DFT results

B1 LiF (100)/orthorhombic Rb₂Se₃ (010) heterostructure by r2SCAN+rVV10 with HSE06 band edges -> valence offset (film less substrate) -5.07 eV, conduction offset (film less substrate) 5.24 eV